## tetragonal GaAl4As4Bi (I-4m2, tetragonal)
PBEsol results
average electron effective mass: 0.07 m0